DFT results

Calculations on the gas-phase oxygen atom transfer reaction Co(CH2CHCH2)(CO)2 + N2O → CoO(CH2CHCH2)(CO)2 + N2 with ωB97X-D3(BJ) yield a Hirshfeld partial charge on the Co atom of the first reactant of -0.01 e, a reacting N-O bond distance in reactant 2 of 1.18 Å, a Mayer's bond order for the reacting nitrogen-oxygen bond in the second-listed reactant of 1.74 and a second reactant's Hirshfeld charge on the reaction-site nitrogen atom of 0.22 e.